Formula & Symmetry & Case & Functional & Remark & Formation energy [eV] \\
\hline
Sn$_{3}$SSe$_{5}$ & P3m1, #156 & neutral $\mathrm{Vac_{Se}}$ center (site 1 of 5), 36-site supercell, all Δμ = 0 relative to the elemental phases & PBE+D3(BJ) & doubtful & 1.35 \\